First-principles data

Compound; Symmetry; Case; Functional; Remark; Highest-frequency Γ mode without LO–TO splitting [1/cm]
Ga2AlPSb2; No. 44; -; GGA-PBEsol; without LO-TO splitting; 377
ordered MgYCuAs1.5P0.5; No. 8; -; PET-MAD-S 1.6 (machine-learned potential); without LO-TO splitting; 340
ordered Cd0.4Zn0.6S0.4Se0.6; No. 160; +2% (11-20) biaxial strain; r2SCAN meta-GGA; without LO-TO splitting; 312
Rb2AuCl; R-3m; -; SevenNet-l3i5 (machine-learned potential); without LO-TO splitting; 109
LuHBr; No. 166; in the unit cell of LuHCl; rVV10; without LO-TO splitting; 1174
CsRb2ReO4; No. 82; +0.8% (001) biaxial strain; GGA-PBEsol; without LO-TO splitting; 844
Mo2RhCu; No. 47; -; PET-OMAD-S (machine-learned potential); without LO-TO splitting; 236
CaSiAs2; No. 122; -; GGA-PBEsol; without LO-TO splitting; 411